| Crystal | Symmetry | System | Functional | VBM depth below vacuum [eV] |
|---|---|---|---|---|
| K2 Pb1 S1 Se1 | No. 11 | (010) slab, film thickness 8.6 Å | optB88-vdW | 3.47 |